When a (110)-oriented tetragonal BeCN2 surface (I-42d, tetragonal) (film thickness 10.9 Å) is calculated with HSE06, the mean distance to the nearest neighbour is 1.327 Å, the distance between the film's outermost nuclei is 9.342 Å and the shortest distance between two atoms is 1.175 Å.